Calculated properties

Crystal  Symmetry  Method  Formation energy [eV/atom]  measured
Zn2Ga3Ge5  P-42m  r²SCAN  0.14  -
Mo3TiAlN6  P6_322, no. 182  GGA-PBEsol  -1.01  -
BeMgAg2Li2Si2S8  P1, no. 1  r2SCANh  -1.02  -
Al2BeSiP4  I-4, no. 82  r²SCAN  -0.58  -
NiSiB2O6  C2/c, no. 15  r2SCAN+U  -2.36  -
In2BaGe6As2  P-3m1, no. 164  r²SCAN  -0.32  -
IrRuSe4  Pnma, no. 62  r2SCAN+rVV10  -0.44  -
SnHfYN3  P2_1/m, no. 11  r2SCAN+rVV10  -1.24  -
Ga3SbAs2  Cc, no. 9  r2SCAN+rVV10  -0.34  -
YO2  I4/mmm, no. 139  r²SCAN  -3.00  -
FeMn2V3  P-3m1, no. 164  r²SCAN  -0.18  -
Al4Ge3  R-3m  r²SCAN  0.08  -
Li3AlF6  R3  r2SCAN0  -3.57  Li3AlF6 (B): formation enthalpy -808.7 kcal/mol (298 K)
CuPdTe3  P21/m  r2SCAN+rVV10  -0.21  -
Cr2La2B3  P-1, no. 2  r²SCAN  -0.27  -
Ga2BaGeTe5  Ima2, no. 46  r²SCAN  -0.73  -